amorphous SiO2 with 4.1 OH per nm², reaction [C6H4N3]* + Ru(EtCp)2 → EtCp* + [C6H4N3]Ru(EtCp) (Ru(EtCp)2 = bis(ethylcyclopentadienyl)ruthenium) at a full inhibitor layer of benzotriazole (bound by benzotriazole + OH* → C6H4N3* + H2O; 2.1 per nm²), less one molecule per cell,, 1.45 nm² cell
functional: ωB97M-V//r2SCAN+rVV10
remark: not checked against measurements; from a constrained structure, not a true saddle; one patch of a glass that a learned potential made; the reference layer relaxed to a lower form; the slab has a lower form
ΔE‡ relative to the separated reactants: 1.73 eV
activation barrier relative to the adsorbed state: 2.74 eV